First-principles data

triclinic C15H15N5O2 [P-1] was studied in r2SCAN+rVV10, where its volume equals 9.3 Å³ per atom.